Calculations on Co1 Ge3 Mn1 Te9 Zn4 [Cm] with r2SCAN meta-GGA yield an enthalpy of formation of -0.29 eV atom⁻¹. Calculations on Ti2O3 [Immm] with r2SCAN+U yield a stabilisation energy of spiral magnetic order with respect to the lowest-energy collinear order of 0.0 meV per magnetic atom, a spin-spiral rotation angle per unit length of 0 ° per nm and an angular deviation δθ from collinearity for the nearest twisted spin pair in the magnetic spiral of 0.00 deg. With r2SCAN+U, we obtain for F6 Fe1 Zr1 [P-1] an enthalpy of formation of -3.47 eV atom⁻¹. With r2SCAN+rVV10, we obtain for Cd3 S2 Se1 [Fdd2] a net magnetic moment μ of 0.00 μB per atom. Calculations on Nb2 O5 V1 [Pca2_1] with r2SCAN+U yield a cell volume per atom of 11.5 Å³ per atom. Calculations on N2 S2 Sr1 Zr2 [Amm2] with r2SCAN meta-GGA yield a mass per unit volume of 4.38 g/cm^3 and a cohesive energy Ec of 6.12 eV atom⁻¹. With r2SCAN meta-GGA, we obtain for Au1 Ge1 Nb1 O5 [Pca2_1] a theoretical direct band gap of 0.56 eV. Calculations on Cr1 O4 Re1 [C2/m] with r2SCAN+U yield a bulk modulus B0 of 247 GPa. With r2SCAN+rVV10, we obtain for Bi2 Ir1 Se5 [P-1] an enthalpy of formation of -0.38 eV atom⁻¹. With r2SCAN+U, we obtain for O4 Ta1 V1 [I4_1md] a largest atom-resolved magnetic moment of 1.54 Bohr magnetons, a μ0M of 0.35 T and an E(lowest non-FM order) − E(FM) of 6.3 meV per magnetic atom. Calculations on Mg4 O5 Sr1 [P2_1/m] with r2SCAN meta-GGA yield a theoretical E_gap of 2.74 eV. With r2SCAN+rVV10, we obtain for Bi1 O5 Y2 [P2_1] a net magnetic moment μ of 0.00 μB per atom. With r2SCAN meta-GGA, we obtain for Ni2Al3 [I4/mmm] a cell volume per atom of 12.4 Å³ per atom. With r2SCAN+U+rVV10, we obtain for Ga2 O4 Se1 Ti1 [I4/mmm] a theoretical E_gap of 1.23 eV. With r2SCAN+U+rVV10, we obtain for MnGa2Cl8 [Pc] a shear modulus of 9 GPa and a Young's modulus (Y) of 22 GPa. Calculations on Sr2B [I4/mmm] with r2SCAN meta-GGA (remark: the magnetic order is undecided) yield a net magnetic moment μ of 0.02 μB per atom. Calculations on ZrNb2O5 [P-1] with r2SCAN meta-GGA yield an enthalpy of formation of -2.90 eV atom⁻¹. With r2SCAN meta-GGA, we obtain for Ti2VCo3H5 [P4/nmm] (remark: the magnetic order is undecided) a largest atom-resolved magnetic moment of 2.01 Bohr magnetons, a μ0M of 0.71 T, a magnitude of the spin polarisation of the Fermi-level density of states of 15 % and an E(lowest non-FM order) − E(FM) of 0.0 meV per magnetic atom. Calculations on the (013) surface of SmGdCrNiSi4 [Pmmn] with r2SCAN meta-GGA yield a surface energy σ of 1.55 J m⁻². With r2SCAN meta-GGA, we obtain for NbCrCo2 [I4/mmm] an enthalpy of formation of -0.04 eV atom⁻¹. With r2SCAN meta-GGA, we obtain for Nb3Cr [Pm-3n] an energy relative to the most stable decomposition products of 98 meV per atom and a DOS(EF) of 1.04 per eV per atom. Calculations on K3 Sb1 Se1 Te3 [R3m] with G0W0 with spin-orbit coupling yield a theoretical E_gap of 1.75 eV. Calculations on As1 Cu3 P1 [R-3m] with r2SCAN+rVV10 yield an enthalpy of formation of -0.05 eV atom⁻¹. With r2SCAN meta-GGA, we obtain for the Hg1 Pb1 Pd2 (211) surface [Fm-3m] a surface energy σ of 0.73 J m⁻². With r2SCAN meta-GGA, we obtain for CdNiO2 [R-3m] a stabilisation energy of spiral magnetic order with respect to the lowest-energy collinear order of 1.0 meV per magnetic atom, a spin-spiral rotation angle per unit length of 247 ° per nm, a spin-spiral wavelength λ of 15 Å and an angular deviation δθ from collinearity for the nearest twisted spin pair in the magnetic spiral of 77 deg. With PBEsol+DMFT at 600 K with a fixed double counting, we obtain for Co7 Cr3 Ga6 [P-4m2] (double counting: fixed, kelvin: 600) a magnetic-ion contribution to the states at the poorer edge of the DMFT gap (0 if there is no gap or a wide band sets it) of 0.00 %. With r2SCAN meta-GGA, we obtain for La3 O4 [P-3m1] a mass per unit volume of 6.46 g/cm^3, a cohesive energy Ec of 6.81 eV atom⁻¹ and a DOS(EF) of 0.053 per eV per atom. Calculations on Ti8VCr3Sn4 [P-43m] (double counting: fixed, bands: pbesol, kelvin: 600) with PBEsol+DMFT at 600 K with a fixed double counting, paramagnetic yield a DMFT-calculated electronic gap of the paramagnet of 0.0 eV, a mass enhancement m*/m from DFT+DMFT of 2.41, an electronic specific heat coefficient γ per formula unit from dynamical mean-field theory of 106.4 mJ/(mol K²), a long-time μ_loc (DMFT) of 1.95 Bohr magnetons and an instantaneous local moment from dynamical mean-field theory of 2.86 Bohr magnetons. With r2SCAN meta-GGA, we obtain for Ga3 H4 K4 Mn1 O12 [P-4] an ε_elec from r2SCAN of 2.82. Calculations on Ge1 O3 Pt1 [P2_1/c] with r2SCAN meta-GGA yield an enthalpy of formation of -1.23 eV atom⁻¹. Calculations on Al6 Ca3 Ni4 O24 Y3 [R-3c] with r2SCAN meta-GGA yield a theoretical E_gap of 0.61 eV. With r2SCAN+rVV10, we obtain for P4 Ru3 Y1 [P-1] (spin-unpolarized) an enthalpy of formation of -0.88 eV atom⁻¹.